Relaxed structures from a DFT study of these cases:
- Cu on In's site with added H near the interface of amorphous HfO2 on amorphous In2O3
- Cu on In's site near the interface of amorphous HfO2 on amorphous In2O3

They can include metastable forms and reference structures, such as a clean host or a free molecule. Learned potentials proposed many of the starting structures, and made any amorphous part.

A periodic cell (CuHf40In51O158), relaxed in r2SCAN:
250
Lattice="11 0 0 0 11 0 0 0 26.2338" pbc="T T T"
O 10.924 9.515 0.066
Hf 5.413 5.555 0.205
Hf 7.74 8.243 0.244
O 5.892 9.532 0.235
O 9.527 7.172 0.257
O 0.006 4.615 0.456
In 9.845 0.258 0.601
O 1.127 0.859 0.574
O 3.823 6.611 0.634
O 7.757 0.905 0.735
In 1.75 5.803 0.802
O 2.75 3.759 1
O 2.869 9.719 1.17
In 5.766 0.408 1.383
In 0.811 2.934 1.405
O 3.818 1.343 1.598
In 4.441 8.403 1.588
O 8.716 9.39 1.713
O 9.956 2.002 1.842
O 6.577 7.473 1.853
In 7.991 2.9 2.019
O 5.579 4.731 2.003
In 10.7 8.433 2.017
O 1.477 7.391 2.244
In 2.189 0.203 2.489
O 6.135 2.107 2.618
In 4.219 3.166 2.688
O 8.342 4.787 2.915
O 1.091 4.868 2.921
O 5.629 10.147 3.147
O 0.251 10.258 3.161
O 1.427 2.02 3.286
In 7.442 9.034 3.348
In 6.605 5.919 3.391
O 4.285 7.551 3.527
In 10.195 5.343 3.671
O 9.887 7.435 3.744
In 10.338 1.399 3.848
In 2.404 6.51 3.901
O 8.302 1.996 4.05
O 3.542 4.567 4.206
In 6.386 0.956 4.501
O 2.751 10.589 4.491
O 4.366 2.053 4.599
O 10.463 3.42 4.657
In 1.6 3.669 4.705
O 7.125 7.487 4.697
O 7.94 10.405 4.818
In 4.311 9.092 4.982
In 0.924 9.69 5.168
O 6.534 4.868 5.28
O 2.334 8.1 5.407
In 8.422 3.496 5.568
O 10.744 0.519 5.674
O 1.306 5.605 5.678
In 9.024 7.475 5.714
In 4.872 3.682 5.819
O 9.335 5.442 5.865
O 5.144 10.803 6.049
In 3.249 0.937 6.092
O 6.749 2.33 6.208
O 10.386 8.907 6.436
O 1.881 2.613 6.48
In 9.033 10.578 6.548
In 6.195 6.3 6.827
O 4.799 7.958 6.771
In 2.73 6.715 7.042
O 4.344 5.234 7.183
O 9.619 2.971 7.375
In 10.802 4.905 7.353
O 7.669 7.715 7.369
O 1.896 10.899 7.446
In 0.357 1.555 7.51
O 4.313 2.322 7.491
In 6.02 1.119 7.724
O 7.448 10.54 7.88
In 5.891 9.103 8.194
O 1.748 5.042 8.263
O 10.478 6.755 8.348
O 10.151 0.038 8.365
O 7.342 5.069 8.482
In 3.061 3.524 8.591
O 1.933 7.864 8.559
In 0.211 9.023 8.573
O 4.637 10.799 8.897
In 8.564 6.908 9.113
O 1.546 2.104 9.339
In 8.467 3.335 9.289
O 5.9 7.33 9.427
In 2.577 0.142 9.48
O 7.005 1.663 9.513
O 10.293 4.366 9.578
O 9.429 8.852 9.742
In 1.177 6.221 9.868
In 8.603 10.867 9.863
In 5.976 5.276 10.112
O 4.215 4.23 10.175
O 6.631 9.672 10.282
O 1.235 9.888 10.448
In 5.554 0.507 10.746
O 9.397 1.822 10.71
In 0.218 2.979 10.886
O 8.117 6.823 11.137
O 2.864 6.917 11.086
Cu 6.091 8.096 11.064
O 3.577 0.845 11.244
O 7.377 4.109 11.198
O 1.475 4.579 11.47
O 0.225 7.095 11.488
In 9.528 8.255 11.842
O 5.467 6.526 11.894
In 1.857 8.511 11.909
In 3.485 5.149 11.963
O 8.98 10.306 12.023
In 8.111 2.492 12.348
O 6.649 0.992 12.389
O 0.884 1.807 12.63
O 6.169 8.84 12.702
O 9.754 4.037 12.755
In 8.002 5.5 12.819
In 3.039 1.935 12.912
In 0.179 5.545 13.01
In 10.605 0.095 13.116
O 4.34 3.505 13.062
O 0.233 9.122 13.303
O 3.293 8.814 13.436
In 7.359 10.354 13.447
O 9.442 6.942 13.545
Hf 4.949 7.588 13.764
O 9.261 1.595 13.949
O 7.145 3.433 14.128
O 3.848 5.832 14.076
O 1.344 4.074 14.241
O 6.545 5.985 14.292
O 3.741 0.825 14.516
Hf 0.089 2.64 14.651
Hf 5.268 4.202 14.771
O 0.759 6.553 14.774
O 8.707 9.35 14.793
In 2.373 10.203 14.753
O 0.672 0.562 14.947
O 6.93 0.415 15.228
Hf 10.4 8.077 15.191
O 5.879 8.29 15.31
Hf 7.931 2.265 15.634
Hf 2.354 5.567 15.588
O 9.636 3.67 15.674
O 1.173 8.908 15.812
O 3.489 3.821 15.898
O 5.857 2.651 16.242
O 9.071 6.56 16.206
Hf 4.864 0.612 16.287
Hf 7.002 6.933 16.263
O 3.261 7.07 16.482
O 3.685 9.942 16.467
O 9.244 0.899 16.584
O 0.885 2.426 16.57
O 5.693 5.366 16.551
Hf 8.142 10.167 16.614
O 9.932 9.17 17.017
Hf 9.314 4.829 17.302
O 1.644 5.01 17.401
Hf 2.411 8.566 17.389
Hf 0.118 0.804 17.481
O 7.991 3.285 17.489
O 7.28 8.49 17.497
O 6.301 10.924 17.549
O 3.613 1.265 17.691
Hf 2.541 3.136 17.663
Hf 6.201 4.083 17.97
O 7.553 5.716 18.207
O 0.748 7.455 18.155
O 1.266 10.302 18.193
O 4.356 3.589 18.524
O 10.53 4.505 18.81
O 8.52 10.271 18.844
O 1.457 1.703 18.956
Hf 10.256 8.683 19.003
O 10.051 1.571 19.051
Hf 6.532 9.707 19.126
O 3.187 9.028 19.299
Hf 2.89 0.153 19.424
Hf 1.222 5.842 19.36
O 5.808 7.897 19.529
O 2.095 3.899 19.654
O 3.17 6.227 19.669
O 9.036 7.336 19.811
O 4.945 10.781 19.901
Hf 0.198 2.982 20.137
O 6.133 4.519 20.068
Hf 7.144 6.458 20.215
Hf 8.923 0.593 20.453
Hf 4.072 3.729 20.509
O 10.51 10.033 20.462
O 7.197 1.826 20.592
O 0.47 7.57 20.648
Hf 4.02 7.647 20.619
O 3.647 1.751 20.781
O 7.175 10.271 21.057
O 0.286 5.008 21.181
O 9.562 2.533 21.331
O 8.438 5.2 21.279
O 1.979 10.766 21.257
Hf 5.61 0.821 21.525
O 5.504 6.632 21.627
Hf 7.46 3.524 21.809
Hf 9.876 6.619 21.863
Hf 0.884 9.167 21.872
O 1.071 2.534 22
O 3.189 4.747 21.984
O 7.834 7.641 21.981
O 5.37 2.908 22.122
O 2.775 8.032 22.158
O 9.253 0.203 22.417
O 10.021 8.59 22.717
O 4.268 10.961 22.739
Hf 2.482 1.116 22.839
Hf 8.035 9.606 22.91
Hf 1.294 4.511 23.027
O 6.512 4.774 23.248
Hf 10.23 1.84 23.277
O 0.546 6.491 23.274
Hf 6.631 6.777 23.45
O 6.779 0.321 23.524
O 8.197 2.757 23.472
Hf 4.456 4.422 23.583
O 0.799 0.597 23.747
O 6.198 8.813 23.675
O 3.01 2.849 23.83
O 9.062 6.344 23.896
O 1.194 9.039 23.929
O 10.727 3.721 24.016
Hf 2.678 7.324 24.137
O 4.684 6.402 24.185
O 2.532 5.264 24.454
Hf 5.067 10.327 24.543
Hf 10.484 7.914 24.746
O 8.616 9.105 24.847
O 3.141 0.452 24.87
O 9.392 1.171 25.021
O 3.577 8.941 24.962
Hf 7.457 1.812 25.101
In 9.415 4.845 25.384
O 4.971 3.881 25.484
O 5.503 1.165 25.576
O 6.901 6.607 25.566
O 1.29 7.35 25.675
Hf 1.852 10.104 25.652
In 3.552 2.267 25.885
O 7.899 3.596 26.157

A periodic cell (CuHf40In51O158, charge -2), relaxed in r2SCAN:
250
Lattice="11 0 0 0 11 0 0 0 26.2338" pbc="T T T"
O 10.913 9.513 0.063
O 9.507 7.132 0.208
Hf 7.719 8.22 0.219
O 5.907 9.539 0.186
Hf 5.447 5.612 0.267
O 0.001 4.628 0.459
In 9.846 0.271 0.598
O 1.103 0.866 0.567
O 3.821 6.634 0.615
O 7.757 0.881 0.712
In 1.759 5.812 0.808
O 2.735 3.764 0.996
O 2.867 9.736 1.15
In 5.758 0.409 1.357
In 0.796 2.944 1.405
O 3.811 1.352 1.584
In 4.436 8.423 1.622
O 6.489 7.366 1.714
O 8.718 9.346 1.675
O 9.928 2.02 1.839
In 7.972 2.971 2.027
O 5.571 4.72 2.037
In 10.744 8.456 2.027
O 1.535 7.423 2.233
In 2.179 0.216 2.481
O 6.137 2.095 2.581
In 4.202 3.177 2.682
O 1.093 4.899 2.908
O 8.294 4.877 2.894
O 5.578 10.061 3.037
O 0.254 10.275 3.155
O 1.417 2.037 3.272
In 7.47 9.145 3.317
In 6.516 5.994 3.436
O 4.334 7.505 3.55
In 10.176 5.351 3.631
O 9.969 7.443 3.731
In 10.304 1.436 3.855
In 2.402 6.529 3.92
O 8.287 2.128 4.046
O 3.533 4.599 4.198
In 6.4 1.059 4.5
O 2.778 10.602 4.46
O 4.375 2.119 4.576
O 10.468 3.454 4.629
O 7.185 7.601 4.601
In 1.596 3.69 4.701
O 7.996 10.554 4.719
In 4.348 9.102 4.981
In 0.959 9.731 5.195
O 6.521 5.012 5.346
O 2.359 8.123 5.407
In 8.421 3.579 5.603
O 10.743 0.542 5.659
O 1.339 5.62 5.695
In 9.034 7.486 5.669
In 4.873 3.762 5.815
O 9.382 5.471 5.852
O 5.18 10.873 5.953
In 3.266 0.965 6.062
O 6.732 2.437 6.185
O 1.864 2.602 6.45
O 10.405 8.911 6.414
In 9.047 10.573 6.521
O 4.823 8.032 6.77
In 6.167 6.349 7.032
In 2.754 6.736 7.057
O 4.332 5.255 7.226
O 7.732 7.767 7.325
O 4.302 2.353 7.439
O 9.66 3.002 7.363
In 10.846 4.91 7.36
O 1.91 10.876 7.395
In 0.373 1.55 7.519
In 6.033 1.181 7.687
O 7.455 10.618 7.799
O 10.183 0.016 8.349
O 1.786 5.025 8.272
In 5.926 9.155 8.254
O 10.523 6.737 8.369
O 7.414 5.069 8.499
In 3.086 3.502 8.632
O 1.97 7.848 8.597
In 0.248 9.004 8.566
O 4.651 10.841 8.834
In 8.591 6.937 9.073
O 1.575 2.061 9.344
In 8.528 3.343 9.294
O 5.899 7.246 9.259
O 6.944 1.861 9.443
In 2.617 0.107 9.46
O 10.37 4.328 9.621
O 9.495 8.839 9.746
In 1.229 6.168 9.903
In 8.65 10.849 9.866
In 6.004 5.265 10.116
O 4.277 4.151 10.197
O 6.751 9.865 10.238
O 1.284 9.864 10.456
In 5.633 0.623 10.688
O 9.4 1.78 10.688
In 0.256 2.917 10.949
Cu 6.167 8.099 10.992
O 2.931 6.883 11.131
O 8.085 6.903 11.081
O 3.643 0.834 11.209
O 7.516 4.158 11.239
O 1.547 4.533 11.487
O 0.256 7.048 11.512
In 9.555 8.225 11.84
In 1.891 8.478 11.908
In 3.562 5.095 11.999
O 5.541 6.173 12.04
O 9.009 10.266 12.054
O 6.684 1.057 12.396
In 8.185 2.525 12.376
O 0.954 1.658 12.67
O 10.059 3.705 12.799
In 7.705 5.671 12.761
O 6.213 8.764 12.755
In 3.09 1.853 12.896
In 0.141 5.48 13.003
O 4.34 3.438 13.146
In 10.589 0.025 13.193
O 0.216 9.045 13.33
In 7.328 10.354 13.397
O 9.385 6.816 13.499
O 3.281 8.788 13.47
Hf 4.963 7.578 13.765
O 9.227 1.521 13.993
O 7.15 3.465 14.159
O 3.836 5.812 14.153
O 1.379 4.052 14.264
O 6.519 6.005 14.443
O 3.729 0.762 14.534
Hf 0.087 2.633 14.587
Hf 5.242 4.195 14.816
O 0.693 6.49 14.796
O 8.674 9.303 14.783
In 2.342 10.162 14.778
O 0.623 0.514 15.042
O 6.901 0.381 15.221
Hf 10.36 8.025 15.195
O 5.76 8.244 15.405
Hf 7.914 2.24 15.619
Hf 2.324 5.541 15.594
O 9.639 3.642 15.66
O 1.142 8.85 15.82
O 3.473 3.802 15.943
O 9.027 6.544 16.219
Hf 4.847 0.585 16.292
O 5.837 2.616 16.257
Hf 6.931 6.907 16.329
O 3.643 9.925 16.505
O 9.204 0.871 16.611
O 0.875 2.433 16.574
O 5.633 5.333 16.64
O 3.21 7.027 16.556
Hf 8.12 10.14 16.592
O 9.906 9.14 17.006
Hf 9.31 4.805 17.275
Hf 0.104 0.8 17.434
O 1.61 4.987 17.42
Hf 2.375 8.544 17.403
O 7.984 3.272 17.472
O 7.279 8.49 17.525
O 6.287 10.91 17.555
O 3.591 1.242 17.698
Hf 2.52 3.122 17.672
Hf 6.193 4.037 18.003
O 7.544 5.686 18.229
O 0.707 7.435 18.161
O 1.212 10.286 18.203
O 4.347 3.538 18.556
O 10.501 4.493 18.816
O 8.514 10.263 18.85
O 10.038 1.569 19.042
O 1.441 1.687 18.963
Hf 10.24 8.693 18.994
Hf 6.525 9.704 19.128
O 3.143 9.022 19.319
Hf 2.864 0.145 19.42
Hf 1.198 5.828 19.357
O 5.784 7.895 19.515
O 2.078 3.888 19.671
O 3.145 6.218 19.672
O 9.028 7.335 19.81
O 4.925 10.772 19.903
Hf 0.181 2.972 20.127
O 6.117 4.507 20.087
Hf 7.135 6.457 20.2
Hf 8.919 0.594 20.443
Hf 4.054 3.719 20.528
O 10.494 10.035 20.469
O 7.184 1.83 20.581
O 0.46 7.571 20.645
Hf 3.999 7.641 20.611
O 3.627 1.742 20.794
O 7.162 10.28 21.057
O 0.267 5.01 21.185
O 9.55 2.536 21.327
O 8.419 5.202 21.275
O 1.96 10.773 21.267
Hf 5.598 0.817 21.521
O 5.493 6.629 21.601
Hf 7.441 3.526 21.806
Hf 9.865 6.622 21.85
Hf 0.874 9.164 21.865
O 1.058 2.539 22.006
O 3.18 4.755 21.997
O 7.821 7.653 21.963
O 5.358 2.896 22.131
O 2.767 8.039 22.154
O 9.247 0.213 22.415
O 10.013 8.593 22.707
O 4.258 10.966 22.738
Hf 2.476 1.123 22.841
Hf 8.029 9.612 22.903
Hf 1.284 4.521 23.028
O 6.489 4.779 23.233
Hf 10.224 1.854 23.273
O 0.557 6.506 23.262
Hf 6.605 6.787 23.415
O 6.776 0.325 23.526
O 8.188 2.764 23.468
Hf 4.445 4.442 23.61
O 6.182 8.825 23.644
O 0.795 0.613 23.761
O 3.007 2.859 23.835
O 9.076 6.342 23.859
O 1.179 9.051 23.922
O 10.717 3.735 24.019
O 4.657 6.438 24.137
Hf 2.666 7.331 24.133
O 2.519 5.27 24.463
Hf 5.064 10.332 24.542
Hf 10.476 7.913 24.732
O 8.605 9.096 24.829
O 3.14 0.469 24.872
O 3.561 8.959 24.942
O 9.396 1.181 25.015
Hf 7.46 1.818 25.103
In 9.406 4.886 25.398
O 4.967 3.941 25.515
O 6.914 6.591 25.493
O 5.498 1.194 25.561
Hf 1.843 10.12 25.639
O 1.277 7.353 25.672
In 3.561 2.294 25.884
O 7.9 3.605 26.156

A periodic cell (CuHf40In51O158, charge +3, net moment 1 μB), relaxed in r2SCAN:
250
Lattice="11 0 0 0 11 0 0 0 26.2338" pbc="T T T"
O 10.891 9.511 0.024
Hf 7.715 8.187 0.239
Hf 5.465 5.548 0.252
O 9.518 7.2 0.302
O 5.844 9.51 0.251
O 10.945 4.588 0.433
In 9.829 0.248 0.621
O 1.085 0.852 0.552
O 3.799 6.528 0.564
O 7.736 0.886 0.734
In 1.733 5.735 0.715
O 2.712 3.713 0.981
O 2.803 9.713 1.133
In 5.741 0.38 1.386
In 0.768 2.903 1.355
In 4.337 8.345 1.454
O 3.796 1.31 1.587
O 6.464 7.317 1.703
O 8.655 9.386 1.704
O 9.919 2 1.866
In 10.687 8.397 1.929
In 7.945 2.865 2.001
O 5.557 4.673 2.032
O 1.468 7.347 2.153
In 2.149 0.189 2.46
O 6.112 2.068 2.636
In 4.207 3.113 2.671
O 1.022 4.836 2.877
O 8.228 4.686 3.101
O 0.194 10.26 3.095
O 5.626 10.202 3.24
O 1.38 2 3.266
In 6.465 5.957 3.411
O 4.243 7.531 3.44
In 7.448 9.144 3.35
In 10.139 5.391 3.576
O 9.946 7.503 3.746
In 2.363 6.5 3.817
In 10.321 1.437 3.884
O 8.278 1.941 4.061
O 3.516 4.523 4.164
O 2.691 10.587 4.507
In 6.362 0.952 4.557
O 4.376 1.986 4.644
In 1.584 3.645 4.621
O 7.09 7.558 4.567
O 10.433 3.468 4.751
In 4.235 9.067 4.888
In 0.799 9.633 5.044
O 7.85 10.37 5.012
O 2.242 8.097 5.346
In 8.272 3.618 5.371
O 6.393 4.977 5.361
O 1.298 5.627 5.555
O 10.72 0.517 5.701
O 9.187 5.539 5.657
In 8.923 7.575 5.666
In 4.787 3.69 5.804
In 3.24 0.893 6.127
O 6.74 2.369 6.213
O 5.104 10.667 6.212
O 1.903 2.614 6.415
O 10.354 8.929 6.488
O 4.62 7.902 6.707
In 8.995 10.617 6.673
In 10.752 4.994 6.931
In 6.05 6.327 7.007
In 2.64 6.74 7.008
O 4.191 5.193 7.22
O 7.502 7.954 7.221
In 0.358 1.674 7.474
O 4.251 2.328 7.508
O 9.725 3.166 7.465
O 1.922 10.935 7.592
In 6.084 1.438 7.948
In 5.724 9.373 7.87
O 1.528 5.043 8.127
O 10.024 6.48 8.285
O 7.471 10.799 8.255
O 10.219 0.137 8.361
In 2.971 3.656 8.49
In 0.429 9.299 8.509
O 7.269 5.303 8.582
O 1.725 7.709 8.611
In 8.232 7.251 9.106
O 4.764 10.996 9.075
O 1.485 2.242 9.335
In 8.748 3.615 9.31
O 6.034 7.819 9.251
O 6.83 2.554 9.509
In 2.645 0.444 9.557
In 0.641 6.112 9.662
O 9.601 8.871 9.697
In 8.869 10.977 9.961
O 4.037 4.264 10.145
In 6.032 4.471 10.082
O 10.382 4.515 10.197
O 1.363 10.032 10.379
O 9.441 1.912 10.637
In 5.396 0.543 11.005
In 0.381 2.911 11.098
O 3.837 7.568 11.25
Cu 5.73 7.807 11.2
O 3.507 1.215 11.347
O 7.713 7.526 11.268
O 7.759 4.336 11.353
O 0.596 7.189 11.438
O 5.971 9.602 11.532
O 1.704 4.706 11.564
O 5.716 6.015 11.589
In 2.099 8.676 11.737
In 9.759 8.302 11.771
In 3.651 5.446 11.917
O 9.009 10.288 11.96
O 6.904 1.068 12.205
In 8.309 2.628 12.407
In 7.636 5.933 12.717
O 0.932 1.576 12.765
O 10.229 3.691 12.924
In 0.231 5.514 12.897
In 2.993 2.332 13.073
O 4.484 3.771 13.098
In 7.249 10.236 13.223
O 9.497 6.81 13.28
O 0.246 9.055 13.252
In 10.437 10.945 13.376
O 3.144 9.19 13.458
O 6.098 8.482 13.854
O 9.259 1.537 13.998
O 3.656 6.229 13.991
O 7.187 3.286 14.171
O 1.634 3.876 14.206
O 6.604 5.868 14.499
O 3.701 1.02 14.56
Hf 0.116 2.635 14.595
O 8.853 9.373 14.601
Hf 4.216 8.059 14.702
Hf 5.449 4.134 14.837
O 0.691 6.347 14.787
In 2.234 10.502 14.798
O 6.928 0.286 15.092
Hf 10.469 8.004 15.121
O 0.491 0.545 15.175
O 6.268 8.405 15.339
Hf 2.39 5.432 15.506
Hf 7.978 2.114 15.651
O 9.659 3.545 15.68
O 1.234 8.842 15.692
O 3.61 3.825 15.902
O 9.125 6.393 16.147
O 3.838 9.707 16.074
Hf 4.933 0.615 16.206
O 5.915 2.524 16.27
O 3.361 7.126 16.344
Hf 7.148 6.697 16.375
Hf 8.122 10.005 16.477
O 9.205 0.728 16.611
O 0.938 2.487 16.59
O 5.722 5.247 16.686
O 9.887 8.943 16.913
Hf 9.383 4.683 17.304
Hf 0.142 0.844 17.437
O 1.79 5.033 17.382
Hf 2.317 8.537 17.402
O 8.049 3.159 17.514
O 7.251 8.365 17.457
O 6.317 10.811 17.456
O 3.594 1.093 17.581
Hf 2.605 3.108 17.67
O 1.343 10.313 17.99
Hf 6.278 3.939 18.058
O 0.786 7.427 18.108
O 7.655 5.598 18.219
O 4.443 3.346 18.562
O 10.637 4.451 18.773
O 8.55 10.159 18.781
O 10.072 1.56 19.027
O 1.51 1.668 18.953
Hf 10.192 8.614 18.967
Hf 6.556 9.665 19.089
O 3.219 9.038 19.194
Hf 2.933 0.136 19.427
Hf 1.269 5.799 19.365
O 5.835 7.865 19.499
O 2.164 3.875 19.632
O 3.193 6.261 19.605
O 9.006 7.299 19.798
O 4.985 10.754 19.875
Hf 0.241 2.931 20.146
O 6.14 4.484 20.085
Hf 7.142 6.421 20.247
Hf 8.953 0.544 20.413
O 10.547 9.989 20.371
Hf 4.119 3.647 20.536
O 7.226 1.792 20.56
O 0.454 7.508 20.583
Hf 4.043 7.653 20.59
O 3.66 1.684 20.801
O 7.214 10.229 21.015
O 0.322 4.939 21.156
O 8.474 5.137 21.248
O 1.982 10.71 21.23
O 9.596 2.468 21.326
Hf 5.659 0.765 21.535
O 5.484 6.624 21.587
Hf 7.493 3.477 21.811
Hf 0.883 9.108 21.83
Hf 9.902 6.55 21.856
O 1.109 2.47 21.981
O 3.224 4.712 21.966
O 7.832 7.567 21.983
O 5.406 2.84 22.125
O 2.767 8.017 22.104
O 9.287 0.14 22.375
O 10.017 8.534 22.67
O 4.278 10.906 22.715
Hf 2.512 1.07 22.822
Hf 8.045 9.559 22.886
Hf 1.336 4.454 23.009
O 6.509 4.764 23.194
O 0.609 6.455 23.2
Hf 10.252 1.768 23.273
Hf 6.576 6.771 23.437
O 6.79 0.304 23.484
O 8.237 2.762 23.493
Hf 4.469 4.401 23.599
O 6.175 8.808 23.629
O 0.83 0.55 23.769
O 3.025 2.821 23.804
O 9.154 6.284 23.896
O 1.17 9.001 23.89
O 10.777 3.645 23.994
O 4.651 6.4 24.12
Hf 2.649 7.291 24.098
O 2.531 5.225 24.456
Hf 5.048 10.296 24.533
Hf 10.465 7.871 24.727
O 8.577 9.025 24.809
O 3.157 0.439 24.852
O 3.542 8.916 24.949
O 9.381 1.106 25.004
Hf 7.452 1.766 25.086
In 9.405 4.717 25.293
O 4.986 3.883 25.499
O 6.923 6.562 25.491
O 5.504 1.134 25.56
O 1.251 7.3 25.632
Hf 1.804 10.12 25.581
In 3.562 2.258 25.867
O 7.875 3.56 26.157

A periodic cell (CuHf40In51O158, charge +4), relaxed in r2SCAN:
250
Lattice="11 0 0 0 11 0 0 0 26.2338" pbc="T T T"
O 10.885 9.498 0.025
Hf 7.718 8.167 0.225
Hf 5.546 5.495 0.304
O 9.52 7.178 0.294
O 5.844 9.488 0.264
O 10.972 4.572 0.441
In 9.816 0.231 0.617
O 1.087 0.822 0.567
In 1.811 5.668 0.559
O 3.867 6.47 0.57
O 7.734 0.888 0.736
O 2.72 3.674 0.994
O 2.756 9.626 1.17
In 0.768 2.87 1.345
In 5.754 0.354 1.395
In 4.363 8.312 1.428
O 3.799 1.267 1.595
O 6.501 7.253 1.696
O 8.655 9.373 1.694
O 9.918 1.981 1.871
In 10.685 8.368 1.909
In 7.943 2.854 2.018
O 5.585 4.618 2.081
O 1.451 7.222 2.104
In 2.149 0.163 2.466
O 6.12 2.027 2.657
In 4.209 3.069 2.692
O 1.03 4.856 2.906
O 8.242 4.677 3.102
O 0.208 10.217 3.089
O 5.633 10.171 3.25
O 1.389 1.998 3.261
In 7.467 9.134 3.35
In 6.49 5.932 3.435
O 4.255 7.514 3.421
In 10.135 5.383 3.592
O 9.972 7.496 3.745
In 2.402 6.462 3.812
In 10.325 1.421 3.883
O 8.287 1.939 4.086
O 3.517 4.5 4.171
O 2.693 10.571 4.512
In 6.366 0.932 4.573
In 1.588 3.631 4.641
O 7.112 7.55 4.569
O 4.376 1.972 4.655
O 10.446 3.453 4.728
In 4.246 9.054 4.874
In 0.804 9.608 5.044
O 7.866 10.362 5.008
O 2.253 8.068 5.317
In 8.293 3.595 5.421
O 6.411 4.963 5.383
O 1.304 5.611 5.566
O 10.729 0.499 5.694
O 9.208 5.527 5.666
In 8.934 7.563 5.672
In 4.801 3.673 5.817
In 3.24 0.873 6.135
O 6.737 2.354 6.225
O 5.113 10.655 6.21
O 1.901 2.598 6.422
O 10.358 8.915 6.49
O 4.623 7.89 6.703
In 9.002 10.607 6.675
In 10.761 4.997 6.964
In 6.047 6.308 7.029
In 2.644 6.729 7.007
O 4.195 5.178 7.224
O 7.501 7.931 7.228
O 9.701 3.158 7.433
In 0.358 1.659 7.476
O 4.247 2.313 7.513
O 1.922 10.92 7.593
In 5.722 9.359 7.872
In 6.076 1.415 7.95
O 1.539 5.035 8.135
O 7.472 10.783 8.25
O 10.045 6.491 8.304
O 10.219 0.127 8.359
In 2.972 3.64 8.5
In 0.427 9.279 8.52
O 7.273 5.281 8.592
O 1.734 7.698 8.611
In 8.24 7.234 9.117
O 4.762 10.976 9.073
O 1.479 2.231 9.333
In 8.728 3.587 9.301
O 6.05 7.816 9.262
O 6.802 2.525 9.529
In 2.643 0.433 9.559
In 0.674 6.093 9.692
O 9.593 8.87 9.7
In 8.868 10.966 9.959
In 6.024 4.458 10.095
O 10.381 4.487 10.138
O 4.029 4.269 10.151
O 1.354 10.029 10.378
O 9.425 1.906 10.63
In 5.407 0.564 10.99
In 0.37 2.909 11.093
Cu 5.731 7.815 11.176
O 3.514 1.224 11.334
O 7.71 7.522 11.27
O 3.842 7.596 11.264
O 7.755 4.336 11.351
O 0.586 7.202 11.445
O 1.683 4.747 11.525
O 5.978 9.608 11.513
O 5.71 6.025 11.577
In 9.751 8.309 11.779
In 2.08 8.691 11.756
In 3.642 5.457 11.918
O 8.999 10.296 11.963
O 6.882 1.081 12.234
In 8.303 2.63 12.408
In 7.629 5.929 12.722
O 0.936 1.589 12.762
O 10.226 3.702 12.902
In 0.233 5.524 12.912
In 2.999 2.334 13.064
O 4.474 3.789 13.097
In 7.245 10.249 13.231
O 9.488 6.814 13.28
O 0.24 9.064 13.251
In 10.424 10.949 13.391
O 3.143 9.221 13.454
O 6.094 8.494 13.838
O 9.261 1.554 13.997
O 3.621 6.26 13.972
O 7.188 3.308 14.17
O 1.625 3.906 14.185
O 6.578 5.887 14.492
O 3.704 1.04 14.561
Hf 0.117 2.65 14.59
O 8.854 9.394 14.602
Hf 4.208 8.076 14.695
Hf 5.444 4.141 14.841
O 0.676 6.36 14.801
In 2.233 10.527 14.803
O 6.93 0.302 15.098
Hf 10.463 8.018 15.128
O 0.488 0.564 15.173
O 6.259 8.42 15.321
Hf 2.383 5.449 15.507
Hf 7.979 2.133 15.652
O 9.661 3.566 15.672
O 1.23 8.861 15.685
O 3.601 3.841 15.896
O 9.112 6.41 16.142
O 3.836 9.723 16.071
Hf 4.934 0.629 16.208
O 5.914 2.539 16.271
O 3.359 7.141 16.336
Hf 7.138 6.714 16.372
Hf 8.122 10.027 16.482
O 9.206 0.749 16.613
O 0.939 2.507 16.582
O 5.719 5.256 16.685
O 9.884 8.958 16.915
Hf 9.383 4.702 17.3
Hf 0.141 0.867 17.438
O 1.787 5.05 17.385
O 7.245 8.385 17.446
Hf 2.311 8.556 17.394
O 8.051 3.178 17.511
O 6.316 10.832 17.461
O 3.594 1.112 17.583
Hf 2.601 3.126 17.672
O 1.34 10.333 17.985
Hf 6.276 3.951 18.059
O 0.783 7.443 18.103
O 7.651 5.615 18.216
O 4.436 3.371 18.565
O 10.632 4.468 18.777
O 8.547 10.173 18.783
O 10.069 1.576 19.033
O 1.506 1.689 18.95
Hf 10.189 8.628 18.965
Hf 6.554 9.682 19.089
O 3.216 9.057 19.181
Hf 2.931 0.157 19.422
Hf 1.263 5.815 19.364
O 5.837 7.879 19.484
O 2.157 3.893 19.641
O 3.191 6.266 19.606
O 9.006 7.312 19.802
O 4.98 10.764 19.881
Hf 0.234 2.948 20.15
O 6.142 4.492 20.086
Hf 7.144 6.431 20.235
Hf 8.949 0.559 20.417
O 10.544 10.004 20.369
Hf 4.11 3.674 20.539
O 7.222 1.807 20.571
O 0.452 7.52 20.578
Hf 4.043 7.674 20.564
O 3.664 1.706 20.797
O 7.211 10.243 21.02
O 0.312 4.95 21.169
O 8.47 5.15 21.25
O 1.978 10.735 21.228
O 9.592 2.481 21.334
Hf 5.65 0.785 21.533
O 5.481 6.632 21.557
Hf 7.488 3.493 21.818
Hf 0.878 9.127 21.815
Hf 9.902 6.558 21.852
O 1.106 2.486 21.989
O 3.213 4.724 21.993
O 7.826 7.573 21.991
O 5.397 2.859 22.135
O 2.772 8.056 22.078
O 9.286 0.149 22.381
O 10.017 8.541 22.665
O 4.275 10.929 22.725
Hf 2.5 1.08 22.828
Hf 8.044 9.567 22.884
Hf 1.332 4.458 23.017
O 6.499 4.779 23.202
O 0.652 6.481 23.186
Hf 10.246 1.783 23.279
Hf 6.523 6.793 23.409
O 6.789 0.319 23.499
O 8.232 2.782 23.506
Hf 4.471 4.396 23.611
O 6.168 8.827 23.627
O 0.823 0.569 23.779
O 3.024 2.823 23.821
O 9.212 6.282 23.9
O 1.17 9.023 23.876
O 10.777 3.656 24.009
O 4.599 6.418 24.038
Hf 2.647 7.306 24.049
O 2.5 5.229 24.516
Hf 5.043 10.307 24.529
Hf 10.468 7.876 24.711
O 8.582 9.025 24.809
O 3.148 0.425 24.872
O 9.377 1.125 25.016
O 3.541 8.909 24.953
Hf 7.447 1.774 25.088
In 9.408 4.725 25.313
O 4.992 3.88 25.511
O 6.905 6.567 25.459
O 5.502 1.128 25.576
O 1.269 7.334 25.627
Hf 1.804 10.091 25.587
In 3.575 2.239 25.873
O 7.853 3.591 26.181
